Computed values

niobium dioxyfluoride (space group #8) by r2SCAN → cohesive energy 6.29 eV/atom
BaNbHO2 (space group P4/mmm) by r2SCAN+rVV10 → cohesive energy 5.55 eV/atom
Mg6SbPN2 (space group #123) by r2SCAN → cohesive energy 3.39 eV/atom
Ir2ZrIn (space group #225) by r2SCAN → cohesive energy 6.23 eV/atom
NaNiH3 (space group #221) by r2SCAN → cohesive energy 2.77 eV/atom
K2FeH5 (space group #123) by r2SCAN → cohesive energy 2.37 eV/atom
MgTi4C2S (space group P-6m2) by r2SCAN → cohesive energy 5.80 eV/atom, states at Fermi level 0.448 per eV per atom